Computed values

WMoIrCu (Pmm2, orthorhombic), pressurized to 20 GPa by DFT-PBEsol -> volume 13 Å³ per atom